Relaxed structures from a DFT study of O on As's site at the As core of the Lomer edge dislocation in GaAs (F-43m)

They can include metastable forms and reference structures, such as a clean host or a free molecule. Learned potentials proposed many of the starting structures, and made any amorphous part.

The defect in the dipole's cell (As279Ga280O, charge +1), relaxed in r2SCAN:
560
Lattice="19.9079 -20.1493 -2.0116 19.9108 20.1493 1.9971 0 0 16.0337" pbc="T T T"
Ga 27.764 -0.613 -0.055
Ga 19.993 -17.984 -0.008
As 22.076 -16.554 -0.009
As 18.125 -16.482 -0.008
Ga 24.427 -12.284 -0.011
Ga 16.541 -12.15 -0.006
Ga 20.438 -12.25 -0.009
Ga 12.63 -11.99 -0.005
As 26.503 -10.885 -0.014
As 18.526 -10.762 -0.007
As 22.448 -10.814 -0.011
As 10.616 -10.685 -0.004
As 14.635 -10.688 -0.006
Ga 8.635 -6.682 -0.003
Ga 12.593 -6.681 -0.006
Ga 16.484 -6.573 -0.007
Ga 20.341 -6.487 -0.01
Ga 24.33 -6.488 -0.015
Ga 28.384 -6.429 -0.031
Ga 32.589 -6.343 0.023
As 10.614 -5.364 -0.004
As 6.732 -5.228 -0.003
As 14.496 -5.229 -0.005
As 18.337 -5.041 -0.008
As 22.285 -5.034 -0.01
As 26.299 -4.99 -0.017
As 30.446 -4.891 -0.045
Ga 9.405 -1.24 -0.005
Ga 11.837 -1.24 -0.005
Ga 5.579 -0.822 -0.003
Ga 15.668 -0.821 -0.008
Ga 1.588 -0.738 -0.004
Ga 19.67 -0.741 -0.011
Ga 23.691 -0.698 -0.019
Ga 37.42 -0.659 -0.028
As 34.656 -4.837 0.061
Ga 33.467 -0.661 0.252
As 19.62 -19.379 2.004
Ga 18.309 -15.082 2.005
Ga 22.271 -15.135 1.998
As 20.341 -13.667 1.999
As 24.354 -13.733 1.996
As 16.478 -13.526 2
Ga 18.517 -9.37 1.998
Ga 22.435 -9.375 1.996
Ga 26.471 -9.408 1.994
Ga 30.511 -9.398 1.993
Ga 10.615 -9.342 2.001
Ga 14.619 -9.343 1.999
As 8.609 -8.024 2.002
As 12.62 -8.023 1.999
As 16.568 -7.941 1.999
As 20.454 -7.907 1.997
As 24.44 -7.937 1.995
As 28.479 -7.889 1.993
Ga 10.617 -4.032 2
Ga 6.857 -3.87 2.001
Ga 14.38 -3.869 2
Ga 29.832 -3.715 1.993
Ga 18.134 -3.631 1.997
Ga 22.068 -3.609 1.995
Ga 26.06 -3.558 1.994
Ga 34.879 -3.197 1.992
As 8.797 -2.511 2
As 12.439 -2.514 2
As 5.142 -2.212 2.003
As 16.096 -2.212 1.998
As 20.013 -2.146 1.997
As 23.975 -2.115 1.995
As 28.018 -2.015 1.994
As 37.121 -2.047 1.99
O 33.659 -1.592 1.992
Ga 8.2 1.916 2.002
Ga 13.05 1.916 1.998
Ga 4.082 2.105 2.003
Ga 17.172 2.104 1.996
Ga 21.18 2.15 1.996
Ga 25.119 2.208 1.996
Ga 35.997 2.256 1.99
Ga 28.803 2.65 1.994
Ga 32.274 2.675 1.991
As 10.624 3.119 2
As 6.26 3.476 2.001
As 14.99 3.477 1.998
As 19.09 3.591 1.997
As 23.06 3.638 1.996
As 26.782 3.911 1.994
As 34.298 3.925 1.992
As 30.531 4.255 1.993
Ga 8.6 7.726 2
Ga 12.637 7.732 2
Ga 16.709 7.88 1.998
Ga 20.699 7.91 1.997
Ga 24.601 8 1.995
Ga 28.517 8.153 1.994
As 10.615 9.256 1.999
As 14.63 9.286 1.998
As 18.684 9.355 2
As 22.615 9.393 1.996
As 26.511 9.458 1.995
Ga 24.652 13.578 1.994
Ga 20.782 13.675 1.997
Ga 16.74 13.759 2.038
As 18.838 15.14 2
As 22.797 15.111 1.997
Ga 33.466 -0.66 3.734
As 34.657 -4.837 3.923
As 31.825 1.229 3.923
Ga 19.983 -17.989 4.013
As 22.068 -16.556 4.004
As 18.099 -16.507 4.003
Ga 20.438 -12.25 4.006
Ga 24.426 -12.284 4.002
Ga 16.54 -12.15 4.005
Ga 12.629 -11.993 4.003
As 26.503 -10.885 4.002
As 18.525 -10.762 4.004
As 22.447 -10.814 4.002
As 10.615 -10.686 4.005
As 14.632 -10.689 4.004
Ga 8.636 -6.683 4.007
Ga 12.592 -6.682 4.005
Ga 16.484 -6.574 4.004
Ga 20.34 -6.487 4.003
Ga 24.33 -6.488 4.004
Ga 28.385 -6.429 4.017
Ga 32.59 -6.343 3.962
As 10.614 -5.365 4.005
As 6.732 -5.229 4.006
As 14.495 -5.229 4.004
As 18.336 -5.042 4.002
As 22.285 -5.034 4.002
As 26.299 -4.989 4.005
As 30.447 -4.891 4.03
Ga 9.405 -1.239 4.005
Ga 11.837 -1.239 4.005
Ga 5.579 -0.822 4.008
Ga 15.668 -0.82 4.003
Ga 1.588 -0.737 4.011
Ga 19.67 -0.741 4.004
Ga 23.691 -0.698 4.009
Ga 37.42 -0.659 4.008
Ga 27.765 -0.613 4.042
As 7.767 0.536 4.006
As 13.478 0.535 4.003
As 3.71 0.703 4.009
As 17.542 0.7 4.002
As 21.564 0.749 4.002
As 25.591 0.814 4.003
As 35.532 0.857 3.973
As 29.31 1.285 3.971
Ga 10.622 4.644 4.005
Ga 6.413 4.917 4.007
Ga 14.831 4.919 4.003
Ga 18.88 5.016 4.002
Ga 22.846 5.057 4.001
Ga 26.685 5.29 3.997
Ga 34.377 5.296 3.995
Ga 30.533 5.557 3.994
As 8.588 6.225 4.005
As 12.654 6.228 4.004
As 16.792 6.425 4.002
As 20.809 6.484 4.001
As 24.671 6.62 3.998
As 28.523 6.817 4
As 32.537 6.823 3.995
Ga 14.647 10.771 4.003
Ga 18.686 10.803 4.002
Ga 22.617 10.787 4
Ga 26.522 10.804 4
As 24.572 12.209 4
As 12.623 12.285 4.004
As 16.671 12.252 4.003
As 20.678 12.254 4.001
Ga 23.012 16.521 4.001
Ga 19.077 16.555 4.002
As 21.138 18.013 4.001
As 32.863 -2.005 5.844
As 19.575 -19.4 6.006
Ga 18.298 -15.097 6.01
Ga 22.267 -15.136 6.009
As 20.332 -13.675 6.007
As 24.352 -13.733 6.007
As 16.47 -13.536 6.004
Ga 18.517 -9.371 6.009
Ga 22.437 -9.374 6.008
Ga 26.478 -9.403 6.01
Ga 30.528 -9.382 5.995
Ga 10.615 -9.345 6.01
Ga 14.618 -9.346 6.01
As 8.609 -8.026 6.011
As 12.619 -8.025 6.009
As 16.567 -7.943 6.009
As 20.454 -7.908 6.007
As 24.444 -7.937 6.009
As 28.488 -7.886 6.024
Ga 10.618 -4.031 6.009
Ga 6.854 -3.868 6.01
Ga 14.383 -3.867 6.008
Ga 18.146 -3.628 6.006
Ga 22.105 -3.601 6.006
Ga 26.182 -3.527 6.007
Ga 34.844 -3.503 5.995
Ga 30.505 -3.313 5.984
As 8.795 -2.511 6.009
As 12.441 -2.513 6.01
As 5.135 -2.213 6.011
As 16.102 -2.212 6.006
As 20.032 -2.147 6.006
As 24.032 -2.119 6.007
As 37.017 -2.1 5.99
As 28.188 -2.03 6.013
Ga 8.197 1.915 6.012
Ga 13.05 1.916 6.008
Ga 4.076 2.104 6.015
Ga 17.173 2.104 6.006
Ga 21.181 2.151 6.007
Ga 25.119 2.207 6.01
Ga 35.954 2.219 6.014
Ga 28.81 2.64 5.977
Ga 32.288 2.592 5.962
As 10.623 3.119 6.01
As 6.256 3.476 6.012
As 14.99 3.477 6.008
As 19.09 3.592 6.007
As 23.061 3.639 6.006
As 26.788 3.905 5.993
As 34.279 3.906 5.989
As 30.562 4.214 5.97
Ga 8.599 7.726 6.011
Ga 12.637 7.732 6.008
Ga 16.709 7.88 6.007
Ga 20.699 7.91 6.005
Ga 24.601 7.999 6.003
Ga 28.516 8.153 6.004
As 10.615 9.256 6.01
As 14.63 9.286 6.009
As 18.684 9.355 6.005
As 22.616 9.392 6.004
As 26.511 9.457 6.005
Ga 24.653 13.576 6.006
Ga 20.783 13.675 6.007
Ga 16.74 13.758 5.968
As 18.839 15.139 6.004
As 22.798 15.11 6.006
Ga 33.25 -0.628 7.939
Ga 19.964 -18.001 8.009
As 22.055 -16.564 8.008
As 18.08 -16.519 8.009
Ga 20.435 -12.253 8.01
Ga 24.429 -12.281 8.011
Ga 16.534 -12.16 8.011
Ga 12.625 -12.005 8.012
As 26.508 -10.88 8.014
As 18.52 -10.768 8.011
As 22.447 -10.816 8.01
As 10.616 -10.693 8.013
As 14.628 -10.697 8.011
Ga 8.638 -6.682 8.014
Ga 12.595 -6.68 8.012
Ga 16.489 -6.571 8.011
Ga 20.353 -6.481 8.009
Ga 24.36 -6.471 8.008
Ga 28.462 -6.354 8.006
Ga 32.588 -6.348 8
As 10.616 -5.364 8.013
As 6.734 -5.228 8.014
As 14.499 -5.228 8.012
As 18.344 -5.041 8.01
As 22.303 -5.031 8.009
As 26.339 -4.974 8.009
As 34.702 -4.951 8.001
As 30.53 -4.822 7.991
Ga 9.403 -1.238 8.013
Ga 11.836 -1.237 8.014
Ga 5.568 -0.821 8.016
Ga 15.671 -0.82 8.011
Ga 1.562 -0.738 8.017
Ga 19.677 -0.741 8.011
Ga 23.707 -0.697 8.011
Ga 37.348 -0.693 8.001
Ga 27.797 -0.62 8.018
As 7.76 0.534 8.015
As 13.479 0.535 8.012
As 3.694 0.699 8.017
As 17.546 0.7 8.01
As 21.571 0.748 8.01
As 25.606 0.813 8.011
As 35.445 0.813 7.994
As 29.283 1.324 8
As 31.77 1.316 7.998
Ga 10.622 4.645 8.014
Ga 6.411 4.917 8.017
Ga 14.831 4.922 8.012
Ga 18.879 5.018 8.01
Ga 22.845 5.057 8.01
Ga 26.688 5.283 8
Ga 34.368 5.282 7.998
Ga 30.543 5.524 7.983
As 8.587 6.226 8.016
As 12.654 6.231 8.013
As 16.792 6.427 8.012
As 20.809 6.485 8.009
As 24.675 6.616 8.004
As 28.536 6.798 7.997
As 32.534 6.813 7.999
Ga 14.643 10.79 8.003
Ga 18.676 10.816 7.997
Ga 22.618 10.785 8.009
Ga 26.524 10.799 8.012
As 24.574 12.206 8.01
As 12.629 12.319 7.997
As 16.663 12.278 7.984
As 20.679 12.254 8.01
Ga 23 16.522 8.01
Ga 19.034 16.568 8.011
As 21.117 18.007 8.009
As 19.575 -19.401 10.013
Ga 18.297 -15.098 10.009
Ga 22.266 -15.138 10.009
As 20.332 -13.677 10.011
As 24.351 -13.735 10.01
As 16.47 -13.537 10.018
Ga 18.52 -9.37 10.012
Ga 22.445 -9.369 10.011
Ga 26.497 -9.38 10.011
Ga 30.529 -9.378 10.01
Ga 10.616 -9.345 10.015
Ga 14.62 -9.345 10.013
As 8.611 -8.026 10.017
As 12.621 -8.025 10.015
As 16.57 -7.942 10.014
As 20.46 -7.906 10.012
As 24.454 -7.929 10.011
As 28.512 -7.853 10.01
Ga 10.618 -4.031 10.017
Ga 6.853 -3.867 10.018
Ga 14.384 -3.867 10.016
Ga 18.15 -3.628 10.013
Ga 22.113 -3.598 10.012
Ga 26.202 -3.515 10.011
Ga 34.844 -3.501 10.009
Ga 30.537 -3.34 10.01
As 8.795 -2.512 10.017
As 12.441 -2.513 10.017
As 5.132 -2.213 10.02
As 16.105 -2.213 10.014
As 20.036 -2.148 10.014
As 24.041 -2.119 10.012
As 37.009 -2.108 10.007
As 28.212 -2.028 10.011
As 32.843 -2.011 10.009
Ga 8.193 1.915 10.019
Ga 13.05 1.917 10.016
Ga 4.068 2.103 10.021
Ga 17.173 2.105 10.014
Ga 21.18 2.151 10.013
Ga 25.116 2.206 10.013
Ga 35.93 2.198 10.007
Ga 28.795 2.662 10.01
Ga 32.266 2.652 10.009
As 10.622 3.119 10.018
As 6.252 3.474 10.019
As 14.989 3.479 10.016
As 19.089 3.593 10.015
As 23.058 3.641 10.014
As 26.773 3.916 10.011
As 34.281 3.914 10.009
As 30.534 4.25 10.01
Ga 8.606 7.733 10.017
Ga 12.638 7.74 10.015
Ga 16.709 7.887 10.013
Ga 20.696 7.915 10.009
Ga 24.605 7.993 10.012
Ga 28.528 8.129 10.011
As 10.621 9.268 10.015
As 14.63 9.297 10.011
As 18.682 9.364 10.006
As 22.619 9.39 10.012
As 26.522 9.442 10.012
Ga 24.654 13.578 10.012
Ga 16.773 13.703 10.012
Ga 20.785 13.679 10.014
As 18.838 15.133 10.012
As 22.8 15.11 10.014
Ga 19.983 -17.989 12.006
As 22.067 -16.557 12.013
As 18.098 -16.508 12.016
Ga 20.439 -12.25 12.012
Ga 24.43 -12.282 12.011
Ga 16.54 -12.15 12.016
Ga 12.629 -11.993 12.02
As 26.508 -10.881 12.007
As 18.526 -10.763 12.016
As 22.449 -10.815 12.012
As 10.616 -10.686 12.021
As 14.633 -10.689 12.018
Ga 8.638 -6.683 12.021
Ga 12.595 -6.682 12.019
Ga 16.489 -6.573 12.017
Ga 20.353 -6.483 12.015
Ga 24.359 -6.472 12.014
Ga 28.462 -6.355 12.014
Ga 32.588 -6.348 12.018
As 10.616 -5.365 12.02
As 6.734 -5.229 12.021
As 14.499 -5.229 12.019
As 18.344 -5.042 12.017
As 22.302 -5.031 12.015
As 26.338 -4.975 12.012
As 34.702 -4.951 12.016
As 30.53 -4.822 12.028
Ga 9.403 -1.238 12.021
Ga 11.836 -1.238 12.021
Ga 5.568 -0.822 12.023
Ga 15.671 -0.82 12.018
Ga 1.562 -0.739 12.023
Ga 19.677 -0.741 12.017
Ga 23.707 -0.697 12.013
Ga 37.348 -0.693 12.013
Ga 27.797 -0.62 12.004
As 7.76 0.534 12.023
As 13.479 0.535 12.019
As 3.694 0.699 12.024
As 17.546 0.7 12.017
As 21.571 0.747 12.016
As 25.605 0.813 12.015
As 35.445 0.812 12.019
As 29.282 1.324 12.021
As 31.77 1.316 12.021
Ga 10.624 4.648 12.021
Ga 6.413 4.919 12.022
Ga 14.831 4.925 12.019
Ga 18.878 5.022 12.018
Ga 22.841 5.062 12.017
Ga 26.687 5.283 12.022
Ga 34.368 5.282 12.019
Ga 30.542 5.524 12.036
As 8.59 6.229 12.021
As 12.655 6.236 12.02
As 16.791 6.434 12.019
As 20.804 6.493 12.018
As 24.674 6.617 12.019
As 28.535 6.798 12.025
As 32.533 6.812 12.018
Ga 14.645 10.782 12.02
Ga 18.689 10.799 12.019
Ga 22.619 10.787 12.016
Ga 26.525 10.799 12.011
As 16.682 12.244 12.02
As 24.576 12.206 12.014
As 12.632 12.305 12.021
As 20.68 12.254 12.017
Ga 22.996 16.524 12.017
Ga 19.029 16.561 12.019
As 21.111 18.005 12.018
Ga 33.25 -0.628 12.079
As 19.62 -19.379 14.015
Ga 18.309 -15.082 14.013
Ga 22.272 -15.135 14.017
As 20.341 -13.667 14.017
As 24.355 -13.732 14.017
As 16.478 -13.526 14.021
Ga 18.518 -9.37 14.02
Ga 22.437 -9.374 14.016
Ga 26.477 -9.404 14.011
Ga 30.528 -9.382 14.024
Ga 10.615 -9.342 14.025
Ga 14.62 -9.343 14.022
As 8.609 -8.024 14.026
As 12.62 -8.024 14.024
As 16.569 -7.941 14.022
As 20.456 -7.907 14.019
As 24.444 -7.937 14.013
As 28.487 -7.887 13.996
Ga 10.618 -4.032 14.025
Ga 6.854 -3.869 14.025
Ga 14.383 -3.868 14.023
Ga 18.146 -3.629 14.021
Ga 22.104 -3.602 14.019
Ga 26.181 -3.528 14.014
Ga 34.844 -3.503 14.022
Ga 30.505 -3.313 14.036
As 8.796 -2.512 14.025
As 12.441 -2.514 14.024
As 5.135 -2.213 14.028
As 16.102 -2.213 14.022
As 20.032 -2.148 14.02
As 24.032 -2.12 14.017
As 37.017 -2.1 14.024
As 28.188 -2.031 14.009
Ga 8.197 1.916 14.026
Ga 13.05 1.917 14.023
Ga 4.076 2.104 14.026
Ga 17.172 2.106 14.02
Ga 21.18 2.152 14.018
Ga 25.117 2.208 14.015
Ga 35.954 2.218 14
Ga 28.809 2.64 14.044
As 10.623 3.12 14.024
As 6.257 3.476 14.025
As 14.99 3.479 14.022
As 19.089 3.594 14.021
As 23.059 3.641 14.02
As 26.787 3.905 14.029
As 34.279 3.905 14.028
As 30.562 4.214 14.049
Ga 8.606 7.733 14.026
Ga 12.638 7.74 14.026
Ga 16.708 7.887 14.026
Ga 20.695 7.915 14.026
Ga 24.6 7.999 14.021
Ga 28.516 8.153 14.018
As 10.621 9.268 14.027
As 14.63 9.297 14.029
As 18.681 9.364 14.032
As 22.615 9.393 14.021
As 26.51 9.457 14.019
Ga 24.655 13.576 14.018
Ga 16.773 13.703 14.028
Ga 20.785 13.678 14.022
As 18.838 15.133 14.024
As 22.801 15.109 14.02
Ga 32.288 2.591 14.056
As 32.863 -2.005 14.174
As 7.767 0.536 16.031
As 13.478 0.535 16.027
As 3.71 0.702 16.032
As 17.542 0.7 16.025
As 21.564 0.749 16.023
As 25.59 0.814 16.022
As 35.531 0.857 16.041
As 29.309 1.285 16.049
Ga 10.623 4.645 16.029
Ga 6.414 4.918 16.029
Ga 14.831 4.921 16.027
Ga 18.879 5.017 16.026
Ga 22.845 5.057 16.025
Ga 26.684 5.29 16.025
Ga 34.377 5.296 16.022
Ga 30.533 5.556 16.025
As 8.589 6.226 16.028
As 12.654 6.231 16.028
As 16.792 6.427 16.027
As 20.808 6.485 16.027
As 24.671 6.62 16.025
As 28.523 6.817 16.022
As 32.537 6.823 16.022
Ga 14.643 10.79 16.037
Ga 18.675 10.817 16.041
Ga 22.616 10.787 16.025
Ga 26.521 10.804 16.023
As 24.571 12.209 16.024
As 12.628 12.319 16.045
As 20.677 12.255 16.026
Ga 23 16.521 16.025
Ga 19.034 16.567 16.026
As 21.117 18.007 16.026
As 31.824 1.228 16.094
As 16.663 12.278 16.056
